Calculated properties

- D019 WCo3 (P6_3/mmc), -2.4% biaxial strain in the (0001) plane: EAM (force field) total energy per atom referenced to zero strain 19.41 meV/atom, mean biaxial stress (tension positive) -11.37 GPa
- SiCl3 (R-3), +0.75% shear strain between [1-100] and [11-20]: HSE06+D3 mean NN distance 2.028 Å, minimum first-shell coordination distance d_min of Cl 2.028 Å, longest Cl bond length in the first coordination shell 2.028 Å
- Co2CuIn4 (C2/m): DFT-HSE06 computed E_gap 0.00 eV
- Pb2ZnO3 (P-3m1): DFT (LDA) (remark: doubtful: the cell is unstable against strain in DFT) stiffness matrix element C44 58.62 GPa, Hill-averaged Poisson ratio 0.421
- Ca3YNP2 (Immm): DFT-r2SCAN atomic volume 22.3 Å³ per atom
- BeHg3TeSe3 (Cm): DFT-PBEsol mass density 7.522 g/cm³, mean NN distance 2.481 Å, cell length a 15.75 Å, unit-cell parameter b 4.207 Å, unit cell dimension c 7.318 Å, β (conventional cell) 117.4 degrees
- Ni4AgGa (Cmmm): DFT-PBEsol lowest optical phonon frequency at Γ (imaginary shown as negative) 124.8 cm-1
- BaP (P-6m2): DFT-PBEsol atomic volume 32.2 Å³ per atom
- V2MoSi (Ama2): SCAN 589 nm reflectivity 59.64 %, n at 589 nm 4.381, absorption index k at 589 nm 3.803, n at 193 nm 1.646, absorption index k at 193 nm 2.369
- PtAu4Cu3 (Pmmm): EAM (force field) (remark: without LO-TO splitting) maximum zone-center phonon frequency (no LO-TO splitting) 190 cm-1
- CoPt2Cu3 (Pmmm): DFT-PBEsol total magnetic moment per atom 0.40 μB per atom
- Sc4InSnC2 (P-6m2): GAM atomic volume 18.7 Å³ per atom